{"formula": "CeMg2Ga2", "sg": "P4/mmm", "xc": "r²SCAN", "largest atomic moment [μB]": 1.00, "magnetisation [T]": 0.00, "size of the spin polarisation at Fermi level [%]": 0.0, "lead of parallel spins over the best other order [meV per magnetic atom]": -8}
{"formula": "Sc2Au3", "sg": "I4/mmm", "xc": "r²SCAN", "shear modulus [GPa]": 44, "Young's modulus [GPa]": 118}
{"formula": "BaRhIn2", "sg": "Cmcm", "case": "(112) surface", "xc": "r2SCAN+rVV10", "work function [eV]": 3.26}
{"formula": "HfSi31", "sg": "I-43m", "case": "(411) surface", "xc": "r²SCAN", "remark": "may be polar", "surface energy [J/m2]": 1.43}
{"formula": "zinc-blende indium monophosphide", "xc": "HSE06+D3", "net magnetic moment [μB/atom]": 0.00}
{"formula": "Ga27As26N", "sg": "F-43m", "xc": "r²SCAN", "calculated band gap [eV]": 0.18}
{"formula": "Sr2AuO2I (10-14)", "sg": "R-3m", "xc": "r2SCAN+rVV10", "ionization energy [eV]": 4.63}
{"formula": "ZrIn3", "sg": "I4/mmm", "case": "(110) surface", "xc": "r2SCAN+rVV10", "work function [eV]": 4.04}
{"formula": "Ba2AgO2Cl", "sg": "R-3m", "xc": "r²SCAN", "net magnetic moment [μB/atom]": 0.00}
{"formula": "La3TlO", "sg": "Pm-3m", "xc": "r2SCAN+rVV10", "net magnetic moment [μB/atom]": 0.00}
{"formula": "LaRhIn2", "sg": "Cmcm", "case": "(112) surface", "xc": "r2SCAN+rVV10", "surface energy [J/m2]": 1.08}
{"formula": "Mo2OsB2 (100)", "sg": "Pnnm", "xc": "r2SCAN+rVV10", "work function [eV]": 4.73}